formula; symmetry; theory; spin splitting ΔE_VB [meV]; valence-band linear Rashba/Dresselhaus spin-splitting coefficient [eV Å]; conduction band spin-splitting energy [meV]; conduction-band spin-splitting coefficient α [eV Å]
KRb2OBr; P4/mmm, tetragonal; r2SCAN + spin-orbit coupling; 0.00; 0.00; 0.00; 0.00